{"formula": "bare W(110) surface", "case": "surface W atom (bonded to 10 W, and to B of the adsorbate; level with the adsorbate-free surface's top heavy atom; one of 3 alike) beside reacted BCl3 (split into BCl (on W) and 2 × Cl (on W)), coverage 0.88 × 10¹⁴ cm⁻²", "xc": "r2SCAN on r2SCAN+rVV10 geometries", "remark": "other products may be lower", "Q_Bader of W (ground state) [e]": 0.13, "Bader charge on W in the core-hole state, including the charge of the hole [e]": -0.49, "range of initial-state W 4f7/2 core-level shifts among like atoms (max − min) [eV]": 0.24}